Simulation summary

bare Ru(0001) vs. methylated amorphous SiO2 standing in for SiOCH, σ(Si-CH3) = 2.8 nm⁻², σ(OH) = 1.4 nm⁻², initial uptake of RuO4 after the inhibitor N,N-dimethylaniline (100 Pa; a layer with a one-molecule gap in each cell wherever it stays), 10 Pa precursor partial pressure | transition-state theory on rev-vdW-DF2//r2SCAN+rVV10 (no better than guessing on published processes) (remark: this method missed its lab check on sticking probabilities; first steps on ideal surfaces, not a film's selectivity; one patch of a glass that a learned potential made; the slab may have a lower form; this approach missed its lab check on selectivity; uptake on Ru(0001) may be too high; uptake on SiOCH may be too low) | lg of the substrate-to-substrate uptake rate ratio, Ru(0001) divided by SiOCH, T = 150 °C: 13.8 | lg of the substrate-to-substrate uptake rate ratio, Ru(0001) divided by SiOCH, T = 250 °C: 11.9 | lg of the substrate-to-substrate uptake rate ratio, Ru(0001) divided by SiOCH, T = 350 °C: 10.6
Mo (Im-3m, no. 229), step along [0-11] (that of faces tilted towards (100)) on the (211) surface, unreconstructed monatomic step, vicinal (411) surface, terrace width 4.5 Å, Mo atom with coordination number 10 (cutoff 3.25 Å) | PBEsol | z − z_bulk (z along the outward normal of the vicinal surface): -0.10 Å | mean signed deviation of bond lengths from their bulk values: -1.5 % | occupied d-band center relative to the Fermi level: -2.25 eV
dissociation of adsorbed cyclo[CH2CH2CH2CHCH] into cyclo[CH2CH2CHCHCH]* and H* on Ni/Si-terminated NiSi(111) | harmonic transition-state theory on optB88-vdW//rev-vdW-DF2 (remark: the same calculation in rev-vdW-DF2 missed its lab check on barriers) | log10(k1/s⁻¹), forward step, T = 200 °C: 2.3 | log10(k1/s⁻¹), forward step, T = 300 °C: 4.3 | log10(k1/s⁻¹), forward step, T = 400 °C: 5.7 | log₁₀(k_−1/s⁻¹), reverse step, per site with θ = 1 for each reacting adsorbate, T = 300 °C: -1.3 | log10 of the reaction probability per gas-surface collision at 300 °C: 0.0
bare Cu(111), reaction SiH4 → SiH3* + H*, 0.88 nm² cell, gas at 10 Pa | transition-state theory on r2SCAN+rVV10 (remark: this method missed its lab check on sticking probabilities; the saddle may be that of another motion) | common logarithm of the rate coefficient for the reverse process (per second) at 250 °C: 8.0 | log10 of the reactive sticking coefficient at 250 °C: 0.0
the reactant complex of the gas-phase ligand exchange TaI5 + BH3 → TaHI4 + BH2I, singlet | ωB97X-D3(BJ) | entropy difference ΔS vs. free reactants (298 K, 1 bar): -116.6 J/(mol K) | net Hirshfeld charge on the first reactant moiety: 0.32 e
N_O in amorphous In-Ga-Zn-O (In:Ga:Zn = 5:1:3), O site with Ga–O = 1.85 Å and Zn–O = 1.94, 1.95 Å before defect formation | HSE06 (relaxed in HSE06) (remark: a learned potential made the glass; not checked against measurements, and a related check on crystals missed; the RPA puts such levels lower in energy; one site in one model) | (+1/-1) CTL below the CBM: 0.78 eV
the gas-phase reaction ScEt3 + NH3 → ScEt2(NH2) + C2H6 | transition-state theory on r2SCAN-D4//PBE0-D3(BJ) (remark: not checked against measurements; the reactants first form a complex; the barrier from the reactants' complex may be much higher; at the collision or kT/h limit) | base-10 logarithm of the per-molecule reaction rate in s⁻¹ at 200 °C and p(co-reactant) = 100 Pa: 7.0 | base-10 logarithm of the per-molecule reaction rate in s⁻¹ at 300 °C and p(co-reactant) = 100 Pa: 6.9
short-circuited Mo(110)/Hf0.5Zr0.5O2(001)/Mo(110) capacitor with a polar Pca2_1 film, 8 cation planes thick, ordered alloy, bcc Mo strained to fit the film, abrupt single-domain model, polarization counted from cubic fluorite, with 1/2 N added for each outermost cation at its top interface, polarized away from the top interface, planes counted from the interface that the polarization points away from | r2SCAN+rVV10 (remark: not checked against measurements) | cation–anion polar displacement along the film normal in cation plane 2: 0.28 Å | cation–anion polar displacement along the film normal in cation plane 3: 0.29 Å | cation–anion polar displacement along the film normal in cation plane 4: 0.29 Å | cation–anion polar displacement along the film normal in cation plane 5: 0.29 Å | cation–anion polar displacement along the film normal in cation plane 6: 0.30 Å | cation–anion polar displacement along the film normal in cation plane 7: 0.29 Å
interfacial Re in the Cu(111)/Si3N4(0001) coincidence interface (beta polymorph of Si3N4), substitution at the most open Cu site, coverage one solute per 0.50 nm², 9 and 1 surface cells matched, relative rotation 0°, Si3N4 strained -0.3% and -0.3% | r2SCAN (remark: not checked against measurements; an idealized interface, with no sites tried inside the Si3N4) | segregation energy from substitutional solution in bulk copper (negative when the solute is bound): 0.54 eV
clean W(110) surface, inhibitor layer of butanethiol (bound by BuSH → C4H9* + S* + ½ H2), 1.48 nm² of surface per supercell | rev-vdW-DF2//r2SCAN+rVV10 (remark: r2SCAN+rVV10 missed its lab check on layers' densities and losses; its electronic state is in doubt; the first product reacted further; this form may be reached only by further steps) | stepwise reaction energy per added molecule for a coverage increase from 2.7 to 3.4 molecules/nm²: -2.41 eV
protonolysis reaction TaCl5 + (CH3)3CNH2 → Ta((CH3)3CNH)Cl4 + HCl in the gas phase | PW6B95-D3(BJ)//ωB97X-D3(BJ) (remark: the same calculation in ωB97M-V missed its lab check on transition metals' reaction enthalpies) | 298 K reaction enthalpy: 17.0 kJ mol⁻¹
hydroxyl-covered anatase TiO2(001) with a terminal OH density of 4.7 × 10¹⁴ cm⁻², surface O atom (bonded to Ti; accepting an H bond from N, accepting 2 H bonds from O; 0.2 Å below the adsorbate-free surface's top heavy atom) beside reacted BuNH2 (turned into C4H12N (with H from the slab, with no bond to the surface)), surface concentration Γ = 0.78 nm⁻² | r2SCAN on r2SCAN+rVV10 geometries (remark: the real surface's full reconstruction is left out; other products may be lower) | ground-state Bader charge of O: -1.11 e | Bader atomic charge q(O) in the core-hole final state, hole charge counted: -0.69 e